Simulation summary

crystal, space group, theory, remark, result
Na2InGaS4, Amm2, PBEsol, doubtful, directionally averaged hole effective mass (harmonic mean) 1.577 m_0
Zr3Si5C8, P3m1, MACE-MPA-0 (machine-learned potential), -, lowest zone-centre optic mode frequency (negative when imaginary) -65.05 1/cm